When Bi2MgO4 (P42/mbc) is calculated with r2SCAN, of the electrons alone, at long wavelengths, the refractive index is 2.142 and the refractive index anisotropy (Δn) is 0.021.
We ran r2SCAN on the (01-15) surface of Ti2BN (R-3m) and found that its surface energy is 2.62 J/m2.
We ran r2SCAN on BeMgTe2 (100) (I-42d) and found that its surface energy is 0.54 J/m2.
When Ag2GeO3 (silver metagermanate) (I4/m) is calculated with r2SCAN, the volume is 17.5 Å3/atom.
When Mg3O4Zn (R-3m) is calculated with r2SCAN+rVV10, the modulus of rigidity (G) is 114 GPa and the Young's modulus of elasticity is 281 GPa.
We ran r2SCAN+U on CoMnO2 (R-3m) and found that its modulus of rigidity (G) is 71 GPa and its Young's modulus of elasticity is 187 GPa.
When Al2LiN3Sr (P6_3/mmc) is calculated with r2SCAN, the volume is 11.8 Å3/atom.
We ran PBEsol on AlTi2Zn (110) (P4/mmm) and found that its surface energy is 1.90 J/m2.